Formula  Symmetry  System  Functional  Remark  Average Fermi velocity [10⁵ m/s]
Fe-Co-Pt-Ni compound FeCoPtNi  Pmmm  -2% [010] uniaxial strain  DFT (PBE)  doubtful  3.512